DFT results

| Compound | Symmetry | Functional | Calculated band gap [eV] |
|---|---|---|---|
| CsLaS₂ | R3̄m | DD-RSH-CAM | 3.9 |
| Ga₃BNAs₃ | Pmm2 | HISS | 0.6 |
| Sc3Pd2Ni | P4/mmm | SG4 | 0.0 |
| Ba₃Sb₂S₄Te₂ | R3̄m | HSE06 | 1.0 |